Calculated properties

According to MACE-MPA-0+D3(BJ) (machine-learned potential), C18H4Cl4As4S4 (P-1) (2 GPa) has an average volume per atom of 14.1 Å^3/atom.
According to rev-vdW-DF2, barium monoxide (P6_3mc) has an average volume per atom of 24.1 Å^3/atom.
According to MACE-MPA-0 (machine-learned potential), BiCu2CeO2Se2 (P4mm) has an average volume per atom of 17.8 Å^3/atom.
According to HSE, CuAgBaSb2 (P4/nmm) has an average volume per atom of 25.3 Å^3/atom.